Simulation summary

barium strontium chromium oxide Ba₂SrCr₂O₈ in R3m, No. 160, neutral missing Cr atom (v_Cr) (site 1 of 2), calculated in a cell of 26 atoms / GGA-PBEsol / N(E) within ~0.4 eV of EF: 0.512 states/eV per atom / spin polarization near the Fermi level: 7.05 % / total magnetic moment per cell: 4.281 μ_B / maximum atom-resolved spin moment: 0.895 μ_B
barium oxide Ba₃O in Cmme, No. 67, (110)-oriented surface, d_slab = 12.0 Å / r²SCAN / mean distance to the closest neighbouring atom: 2.864 Å / film thickness t from the outermost nuclear positions: 11.13 Å / shortest nearest-neighbor distance: 2.249 Å
A15 Mo₃Al, Bi atom occupying a Mo lattice site (Bi_Mo), 1/24 substitution / r²SCAN / unit-cell parameter a: 4.983 Å / mean dopant-site bond length (CN = 14): 2.962 Å / ΔV_atom/V_atom: 2.244 %
platinum silicide PtSi, slab cut parallel to the (101) plane, roughly 8 Å in thickness, outermost Pt sites occupied by Pd / optB86b-vdW / workfunction: 4.70 eV
Hf4S3Se4Te in Pm, neutral S vacancy (site 2 of 3), 24-atom cell / HSE06+D3(BJ) (remark: doubtful: the moment doesn't fit the electron count, so bands are partly filled on this k-mesh) / calculated gap between the highest occupied and lowest unoccupied levels: 0.000 eV / total magnetic moment per cell: 1.005 μ_B / maximum atom-resolved spin moment: 0.178 μ_B
Cd₆SnSi₅P₉As₃ in P1, No. 1, two widely spaced dopants / SOGGA11 (remark: doubtful: it includes the strain energy of another functional's geometry) / energy change ΔE on forming the pair from isolated defects: -0.047 eV
La-Ag-Zn-Ga compound La₂AgZn₃Ga₄ in P-4m2, No. 115 / SOGGA / N(E) within ~0.4 eV of EF: 0.375 states/eV per atom
tantalum tungsten molybdenum sulfide TaW₂MoS₈ in Cm, No. 8 / GFN1-xTB (tight binding) / N(E) within ~0.4 eV of EF: 0.353 states/eV per atom
uranium platinum silicide UPt₂Si₂ in Fmmm, No. 69, Lu atom occupying a U lattice site (Lu_U), 1/6 substitution / r²SCAN (remark: doubtful: it relaxed to a cell whose proportions differ from the given one's by over 8%) / substitution energy: -0.81 eV
CaHgO2 in P63/mmc / MACE-MPA-0 (machine-learned potential) / modulus of rigidity (Hill average): 15.71 GPa / polycrystalline Young's modulus (Hill): 43.59 GPa / elastic constant C11: 83.52 GPa / elastic constant C12: 32.07 GPa / elastic constant C13: 46.06 GPa / elastic constant C33: 236.2 GPa
H2NiC2N4 in Pnnm, Bi substituting for Ni, 1 in 4 / r²SCAN / unit-cell parameter a: 6.868 Å / lattice constant b: 8.670 Å / c: 3.352 Å / mean dopant-site bond length (CN = 6): 2.448 Å / ΔV_atom/V_atom: 10.04 %
lanthanum cobalt carbide LaCoC₂ in Cc, No. 9, (010)-oriented surface, d_slab = 13.5 Å / HLE17 / ionization energy: 3.45 eV
hafnium titanium carbide Hf₂Ti₃C₄ in C2/m, No. 12, B atom occupying a C lattice site (B_C) (next to 1 Hf and 5 Ti), 1/12 substitution / N12 / N(E) within ~0.4 eV of EF: 0.303 states/eV per atom
Zr₃Se₂Te₄ in P-3m1, No. 164, neutral missing Se atom (v_Se), supercell size: 36 atoms, reference: pure elements / rVV10 / E_f: 3.51 eV
iron niobium germanide FeNbGe₂ in P4/nmm, No. 129, (100)-oriented surface, d_slab = 3.6 Å / GGA-PBEsol / workfunction: 4.43 eV
Pd-Cu-Ga compound Pd₇Cu₄Ga in P-3m1, No. 164 / HISS / N(E) within ~0.4 eV of EF: 0.243 states/eV per atom
Ca-Mg-Co-Rh compound Ca₂MgCoRh in C2/c, No. 15 / MACE-MPA-0 (machine-learned potential) (remark: doubtful: the cell and its end members may not have kept one structure) / ΔE_mix vs. Immm Ca₂MgRh₂ and Immm Ca₂MgCo₂: 5.333 meV atom⁻¹
indium gallium arsenide In₆GaAs₇ in P1, No. 1 / r²SCAN / calculated gap between the highest occupied and lowest unoccupied levels: 0.168 eV
SiGe in P4₁22, No. 91 / WC / calculated minimum vertical band gap: 0.344 eV
FeCoNiB3 in Pm / PBEsol+DMFT / long-time d-shell moment in the paramagnet (maximum over sites): 0.513 μ_B / highest instantaneous on-site magnetic moment of the d electrons: 1.764 μ_B
cadmium mercury telluride CdHg₂Te₃ in P3m1, No. 156, neutral missing Cd atom (v_Cd) (site 1 of 2), calculated in a cell of 36 atoms / GGA-PBEsol / calculated gap between the highest occupied and lowest unoccupied levels: 0.000 eV
Ta-Nb-Ag compound TaNb₂Ag₆ in R-3m, No. 166 / PET-OMat-S (machine-learned potential) / bulk elastic modulus: 131 GPa
beryllium zinc telluride BeZn₃Te₄ in P3m1, No. 156 / r²SCANh / calculated widest band gap in the vicinity of the Fermi level: 2.650 eV / calculated gap between the highest occupied and lowest unoccupied levels: 2.650 eV
Ca₂B₂SiO₇(100) surface in P-42₁m, No. 113, d_slab = 10.6 Å / r²SCAN / E_vac − E_CBM: 0.87 eV